TaNbW2Mo2 (space group Aem2), superlattice with a 2 + 2 repeat / SevenNet-l3i5 (machine-learned potential) / bulk modulus B: 253 GPa
La2MnCoGe2 (space group P-4m2) / BLYP (remark: doubtful) / largest atomic spin magnetic moment: 2.215 μB